{"formula": "TiCoAl2 intermetallic", "sg": "Pmmm, no. 47", "case": "cell parameters taken from TiCoCu2", "xc": "SCAN", "electronic density of states near the Fermi level (within about 0.2 eV) [states/eV per atom]": 0.573, "mean carrier speed at the Fermi energy [10⁵ m/s]": 3.359}
{"formula": "manganese(IV) oxide", "sg": "I41/amd, no. 141", "xc": "PBE+D3(BJ)", "remark": "not the ground state; doubtful: the average over energy may be far from the value at the Fermi level itself, and can even change the other way", "electronic density of states near the Fermi level (within about 0.2 eV) [states/eV per atom]": 0.129, "spin polarisation near the Fermi level [%]": 96.35}
{"formula": "Ru2N (ruthenium nitride)", "sg": "R-3m, no. 166", "case": "+3.6% shear deformation between [0001] and [1-100]", "xc": "DFT-r2SCAN", "electronic density of states near the Fermi level (within about 0.2 eV) [states/eV per atom]": 1.043, "mean carrier speed at the Fermi energy [10⁵ m/s]": 4.339, "E(ε) − E(0) [meV/atom]": 2.029, "τ [GPa]": 1.583}
{"formula": "AuSe3 (gold selenide)", "sg": "P4/mmm, no. 123", "xc": "DFT-PBE", "electronic density of states near the Fermi level (within about 0.2 eV) [states/eV per atom]": 0.441, "mean carrier speed at the Fermi energy [10⁵ m/s]": 11.21}